SnPb<sub>4</sub>Se<sub>5</sub> (R-3m, #166), uniaxially strained by -1.2% along [1-100] by PBEsol -> energy relative to the unstrained cell 0.644 meV/atom, uniaxial stress, positive in tension -0.606 GPa
ZrIrNiSn (R3m, #160), uniaxially strained by -2.4% along [11-20] by PBEsol -> volume 16.3 Å³ per atom
half-Heusler YNiBi, (001) biaxial strain, ε = -1% by GW (G₀W₀@PBE) -> theoretical smallest direct gap 0.928 eV
SrSn<sub>2</sub>Se<sub>3</sub> (Immm, #71), uniaxially strained by -1.2% along [010] by PET-OMAD-S (machine-learned potential) -> volume 27.5 Å³ per atom
GaIn<sub>4</sub>AsSb<sub>4</sub> (R3m, #160) by WC -> density of states within about 0.2 eV of the Fermi level 0.073 states/eV per atom
Mn2Hf2CSi2 (I4/mmm) by HSE06 (remark: doubtful; without LO-TO splitting) -> highest zone-center phonon 744 cm⁻¹
Zr<sub>2</sub>YSe<sub>4</sub> (P2/m, #10) by GFN1-xTB (tight binding) (remark: doubtful: it relaxed to a cell whose proportions differ from the given one's by over 8%) -> density of states within about 0.2 eV of the Fermi level 4.095 states/eV per atom
Y<sub>4</sub>HfN<sub>5</sub> (I4/m, #87) by r²SCAN -> lattice constant a 7.596 Å, lattice constant c 4.806 Å, density 7.237 g/cm³, mean distance to the nearest neighbour 2.332 Å
V2CrP6 (P6/mmm) by LDA (remark: doubtful: it includes the strain energy of another functional's geometry) -> formation energy 0.20 eV per atom
Co<sub>2</sub>Sn<sub>3</sub> (P6<sub>3</sub>/mmc, #194) by v2-sregTM -> density of states within about 0.2 eV of the Fermi level 0.714 states/eV per atom
TaNi<sub>7</sub> (Fm-3m, #225), uniaxially strained by -3% along [110] by r²SCAN (remark: doubtful) -> magnetic moment 0.29 μB per atom
MnAs (P6<sub>3</sub>/mmc, #194) by PBEsol -> magnetic moment 1.22 μB per atom; vs lab value: saturation moment per atom 1.7 μB (NiAs type)